First-principles data

According to OFR2, the point defect Ta_In in D019 Ti3In (substitution level 1/6) has a density of states within about 0.4 eV of the Fermi level of 1.165 states/eV per atom.

According to LDA, the point defect v_In^0 (site 1 of 4) in ZnIn5Te8 (C2) (28-atom supercell, referenced to the pure elements) (remark: doubtful: it includes the strain energy of another functional's geometry) has a defect formation energy of 1.1 eV.